First-principles data

rev-vdW-DF2 predicts that the band of the Si-O stretch of OH bonded to Si (mixed with the bend of OH bonded to Si; motion of the slab's own bonds; the lower in wavenumber of 2 such; 2 modes per cell) at the reacting site before the step O-MoCl4* + H2O → O-MoCl3(OH)* + HCl (earlier: MoCl5 binds at O-H and loses Cl as HCl) on α-cristobalite SiO2(101) with a single-silanol density of 4.9 nm⁻² (1.6 nm² cell) (remark: such values missed their lab check in r2SCAN+rVV10) has an intensity-weighted band centre (harmonic) of 879 cm⁻¹.
rev-vdW-DF2 predicts that the band of the umbrella of SiH3 bonded to Si (one mode per cell) at the reacting site after the step SiH4(g) → SiH3* + H* (at two neighbouring top atoms (bare Si and bare Si)) on otherwise hydrogen-covered silicon (111) face (1.2 nm² cell) (remark: the product may have lower forms) has a harmonic frequency of 833 cm⁻¹.